First-principles data

MgLaIrGe2, (100)-oriented slab, t ≈ 12 Å, outermost La atoms replaced with Sc
functional: HSE06
work function: 3.87 eV

IrGa2O6 (010) (Pnnm, #58), 10.3 Å thick film
functional: HSE06
work function: 7.45 eV

AgCu2Sn4, (10-11) film, about 7 Å thick (on the ordered crystal's own axes), with In for the outermost Sn
functional: PBEsol
work function: 4.03 eV

MoRu7 (P-6m2), (11-20) surface, 6.8 Å film
functional: r2SCAN+SOC
work function: 4.40 eV

NbPt2 (110) (I4/mmm, #139), 7.2 Å thick film
functional: PBEsol
work function: 4.85 eV

CuAl4 (I4/mmm), (110) surface, 8.0 Å film
functional: LDA
work function: 4.57 eV

NiAgCu4Al2 (11-20) (R3m, #160), 6.2 Å thick film
functional: SG4
work function: 4.60 eV

Ta2BSe2 (R-3m, #166), isolated sheet, N = 2 layers
functional: TASK
remark: doubtful
work function: 5.13 eV

CuZrP2 (100) (P4/nmm, #129), 7.1 Å thick film
functional: r²SCAN
work function: 4.65 eV

PuOF (P4/nmm), (100) surface, 5.9 Å film
functional: PBEsol
remark: doubtful
work function: 2.37 eV

La2ScTe2S2 (100) (I4/mmm, #139), 7.2 Å thick film
functional: LDA
work function: 3.55 eV

TiTa5W6 (Immm), (001) surface, 6.8 Å film
functional: r²SCAN
work function: 4.90 eV

ZrOsAs (10-10) (P-62m, #189), 11.3 Å thick film
functional: rev-vdW-DF2
work function: 3.97 eV

Ti5Sb (100) (Cmmm, #65), 12.0 Å thick film
functional: r²SCAN
work function: 3.91 eV

Sc4SiPS2, (100) film, about 10 Å thick
functional: HSE06
work function: 3.55 eV

Mg2LaZn2, (100)-oriented slab, slab thickness of about 9 Å, indexed in the ordered cell, La atoms nearest the surface replaced with Sc
functional: PBEsol
work function: 3.61 eV

Au4Ag5In, (100)-oriented slab, thickness ≈ 7 Å, indices referred to the ordered cell
functional: r²SCAN
work function: 4.31 eV

RuPdAs (110) (F-43m, #216), 8.1 Å thick film
functional: PBEsol
work function: 4.72 eV

YSc2Al (P4mm), (110) surface, 7.0 Å film
functional: LDA
work function: 2.75 eV

BaIn4Sb2 (010) (C2/m, #12), 5.1 Å thick film
functional: r²SCAN
work function: 3.85 eV

PtNi2Ga (100) (I-4m2, #119), 7.5 Å thick film
functional: r²SCAN
work function: 4.93 eV

GeBi2Se4 (R3m, #160), isolated sheet, 1-layer
functional: rev-vdW-DF2
remark: doubtful
work function: 5.07 eV

Ca3Mg2Al7 (100) (C2/m, #12), 13.8 Å thick film
functional: HSE03
work function: 3.40 eV

CaCo2P2, (100)-oriented slab, thickness ≈ 8 Å, indices referred to the ordered cell
functional: PBEsol
work function: 3.93 eV

Hf2Zn2Ga (110) (Cmmm, #65), 4.0 Å thick film
functional: HSE06
remark: doubtful
work function: 4.12 eV

Ti2NbGe2 (100) (P4/mbm, #127), 10.2 Å thick film
functional: BEEF-vdW
work function: 4.33 eV

HfIn2 (010) (Cmmm, #65), 6.7 Å thick film
functional: PBEsol
work function: 4.10 eV

La2CoPtGe4 (110) (Amm2, #38), 6.1 Å thick film
functional: r²SCAN
work function: 3.87 eV

ordered CoGa0.5Al0.5 (110) (Fm-3m, #225), 4.0 Å thick film
functional: PBEsol
work function: 4.73 eV

Ag3Cu (P4/mmm), (110) surface, 4.0 Å film
functional: HSE06
remark: doubtful
work function: 4.34 eV

ZrTa2WC4, (11-20) film, about 8 Å thick, with Hf for the outermost Ta
functional: r²SCAN
work function: 3.37 eV

TaW2B4 (Immm), (010) surface, 8.0 Å film
functional: r²SCAN
work function: 4.87 eV